Computed values

orthorhombic Mn3Rh (Cmcm); r²SCAN; mass density: 7.85 g/cm^3; ΔE vs. competing phases: 20 meV atom⁻¹; atomization energy per atom: 4.09 eV per atom; Fermi-level density of states: 0.41 per eV per atom